Computed values

Crystal & Case & Theory & Remark & Result \\
\hline
initially bare W(110) after adding 14.2 F per nm² & one impact of a neutral 25 eV Ar atom, incident along the normal, on a line that passes 1.68 Å from F 1.6 Å above the top and 1.37 Å from F 1.3 Å above the top, slab at 0 K & r2SCAN molecular dynamics & one trajectory, not a mean & largest depth attained by Ar along the inward normal from the uppermost host atom (negative above it) -0.92 Å; minimum projectile–F separation during the impact 1.78 Å; minimum projectile–W separation during the impact 1.98 Å; energy of the most energetic W recoil in the target 2.17 eV; energy of the most energetic F recoil in the target 5.22 eV \\
α-cristobalite SiO2(101) with 4.9 single silanols per nm², after adding 2.5 HF per nm² & one impact of a neutral 50 eV Ar atom, incident along the normal, aimed at a point 0.1 Å from the highest Si atom, on a line that passes 0.65 Å from F 0.4 Å above the top and 0.10 Å from Si 1.1 Å below the top, slab at 0 K & r2SCAN molecular dynamics & one trajectory, not a mean & largest depth attained by Ar along the inward normal from the uppermost host atom (negative above it) 0.12 Å; minimum projectile–F separation during the impact 1.42 Å; minimum projectile–H separation during the impact 2.24 Å; minimum projectile–O separation during the impact 1.78 Å; minimum projectile–Si separation during the impact 1.84 Å \\
single layer of WS2 & one impact of a neutral 25 eV Ar atom, incidence angle 0° from the normal, aiming point displaced 0.1 Å from the centre of the widest gap between the outermost atoms, closest approach of the incident line 1.73 Å to one topmost S and 1.87 Å to another, substrate temperature 0 K & r2SCAN molecular dynamics & one trajectory, not a mean & largest depth attained by Ar along the inward normal from the uppermost host atom (negative above it) 0.42 Å; minimum projectile–S separation during the impact 2.01 Å; minimum projectile–W separation during the impact 2.23 Å; energy of the most energetic S recoil in the target 2.26 eV; energy of the most energetic W recoil in the target 1.45 eV \\